DFT results

LiBe2BO4 in Pmn21, no. 31 / r2SCAN / shear modulus: 141 GPa / Young's modulus (Y): 342 GPa
Ni8SiSe15 in Cm, no. 8 / r2SCAN / shear modulus: 49 GPa / Young's modulus (Y): 123 GPa